r²SCAN predicts that Co5Cr2W (space group Cmmm) (remark: doubtful) has a bulk modulus B0 of 181 GPa.

LAK gives B2 PdAl (space group Pm-3m) (+0.8% biaxial strain in the (001) plane) (remark: doubtful: the k-mesh, or the interpolation on it, may be too coarse) a mean atomic volume of 15 A^3/atom.

PET-MAD-S 1.6 (machine-learned potential) gives CdSn4S5 (space group I4/mmm) (remark: without LO-TO splitting) a highest optical phonon frequency at Γ of 275 cm^-1.

r²SCAN predicts that Na2LaInSe4 (space group P2/m) has a direction-averaged hole mass mh (harmonic mean) of 0.486 m₀.

HSE06+D3 predicts that HfSe3 (space group Cmcm) has a mean atomic volume of 24 A^3/atom.

PET-OMAD-S (machine-learned potential) gives CdPd3 (space group Pm-3m) a longitudinal sound speed in the polycrystalline material of 4.231 km s⁻¹, a polycrystalline transverse sound velocity of 1.802 km s⁻¹ and a ΘD (elastic) of 243.4 K.

PBEsol predicts that CuO6Y3 (space group P-1) has a ΘD (elastic) of 490.0 K.

SevenNet-0 (machine-learned potential) predicts that CuIn6NiPd4 (space group I4/mmm) has a mean atomic volume of 17 A^3/atom.